Simulation summary

HSE06 hybrid DFT predicts that trigonal Rb₃AgMn₂Br₈ (P3̄m1) has a calculated electronic band gap of 3.68 eV.
r2SCAN+rVV10 gives orthorhombic palladium(IV) fluoride (Cmce) an interband part of Im ε(ω) at a photon energy of 0.5 eV of 3.7, an interband part of Im ε(ω) at a photon energy of 0.75 eV of 6.3, an interband part of Im ε(ω) at a photon energy of 1 eV of 8.6, an interband part of Im ε(ω) at a photon energy of 1.25 eV of 4.0, an interband part of Im ε(ω) at a photon energy of 1.5 eV of 1.3 and an interband part of Im ε(ω) at a photon energy of 2 eV of 1.3.
HSE06 hybrid DFT gives monoclinic CsInI₄ (P2₁/c) a calculated Eg^dir of 3.15 eV, a calculated Eg (with SOC) of 2.94 eV and a calculated direct gap Eg,dir with spin-orbit coupling included of 2.94 eV.
r2SCAN meta-GGA gives monoclinic Ca₄Pd₂Zn₃ (C2/m) a DOS(EF) of 0.53 per eV per atom.
r2SCAN meta-GGA gives La3MgRh8 (R3m) an interband part of Im ε(ω) at a photon energy of 0.5 eV of 75, an interband part of Im ε(ω) at a photon energy of 0.75 eV of 67, an interband part of Im ε(ω) at a photon energy of 1 eV of 65, an interband part of Im ε(ω) at a photon energy of 1.25 eV of 43, an interband part of Im ε(ω) at a photon energy of 1.5 eV of 35 and an interband part of Im ε(ω) at a photon energy of 2 eV of 22.
r2SCAN meta-GGA predicts that hexagonal Pd₆Sb₂P (P6̄2m) has a modulus of rigidity of 13.7 GPa, an elastic modulus (E) of 39.7 GPa, a Poisson coefficient of 0.45, a mass per unit volume of 10.2 g/cm³, a hydrostatic bulk modulus of 133 GPa and a universal elastic anisotropy index of 2.3.
r2SCAN+rVV10 gives orthorhombic Rb₂Li₄BiSb (Pmm2) an a-axis hole effective mass of 0.17 m₀, a hole effective mass along b of 0.75 m₀ and a hole effective mass along [001] of 13 m₀.
r2SCAN meta-GGA predicts that monoclinic LaTeO₄F (C2/m) has an E(VB) − E(VB−1) of 0.03 eV.
r2SCAN meta-GGA predicts that monoclinic Ba₂CaCu₃F₁₄ (C2/c) has a 5p-projected electron count per Ba site in the occupied bands of 6.0, an occupied Ba 5p band centre relative to the VBM of -10.42 eV, a 3d-projected electron count per Cu site in the occupied bands of 8.8, an occupied Cu 3d band centre relative to the VBM of -3.70 eV, a 2p-projected electron count per F site in the occupied bands of 5.7 and an occupied F 2p band centre relative to the VBM of -3.52 eV.
r2SCAN meta-GGA gives trigonal V₂Mn₄Al₃ (P3̄m1) an orbital-resolved DOS at EF for V 3d (eV⁻¹ per V atom) of 0.46, an orbital-resolved DOS at EF for Mn 3d (eV⁻¹ per Mn atom) of 0.42 and an orbital-resolved DOS at EF for Al 3p (eV⁻¹ per Al atom) of 0.27.
r2SCAN meta-GGA predicts that BaCu2S2 (Pnma) has an E(VB) − E(VB−1) of 0.15 eV.
r2SCAN meta-GGA predicts that orthorhombic Sc₆Pb₅ (Ibam) has a ΔHf of -0.57 eV atom⁻¹.
r2SCAN meta-GGA predicts that tetragonal TiWZn (P4/nmm) has an average volume per atom of 15.7 Å³ per atom.
r2SCAN meta-GGA predicts that monoclinic TaNb₂C₃ (C2/m) has a modulus of rigidity of 220 GPa, an elastic modulus (E) of 538 GPa, a Poisson coefficient of 0.22, a mass per unit volume of 9.95 g/cm³, a hydrostatic bulk modulus of 321 GPa and a universal elastic anisotropy index of 0.23.
r2SCAN meta-GGA predicts that Ca2Pd3PtGe4 (P-4m2) has an electric field gradient Vzz at Ca of 0.59 ×10²¹ V/m², a η of the EFG at Ca of 0.40, a Ca quadrupolar coupling constant CQ (absolute value) of 0.582 MHz and a highest NQR transition frequency for Ca of 0.123 MHz.
r2SCAN meta-GGA gives ScIr6Si4 (P-6m2) a modulus of rigidity of 108 GPa, an elastic modulus (E) of 286 GPa, a Poisson coefficient of 0.32, a mass per unit volume of 13.8 g/cm³, a hydrostatic bulk modulus of 265 GPa and a universal elastic anisotropy index of 0.03.